First-principles data

Calculations on Au2GaAsSe4 [I-4, No. 82] with PBE0-1/3 yield an onset of the high-absorption region (α ≥ 10/μm) of 2.477 eV, a reflectance (589 nm) of 34.29 %, a real part of the complex refractive index at 589 nm of 3.826, an extinction coefficient k at 589 nm of 0.000, a real part of the complex refractive index at 193 nm of 2.199 and an extinction coefficient k at 193 nm of 1.274.
With TASK, we obtain for SnCl3Br [Pmn21, No. 31] (under 2 GPa pressure) a hole effective mass (harmonic mean over directions) of 1.814 m_0.
With r2SCAN, we obtain for SrLiSb [P63/mmc, No. 194] (remark: without LO-TO splitting) a highest-frequency Γ mode without LO–TO splitting of 364 cm^-1.
Calculations on MgNi2O4 [I41/a, No. 88] (AFM, alternating (001) planes) with LDA yield a DOS within ~0.4 eV of E_F of 0.440 states/eV per atom and a highest spin moment of any atom of 0.708 μB.